At the DFT-r2SCAN level, a Ca atom occupying an Al lattice site (Ca(Al)) in α-alumina (R-3c, #167) (most stable geometry for each charge state) (remark: not checked against measurements) shows a relaxation volume in charge state 0 of 12.4 Å^3.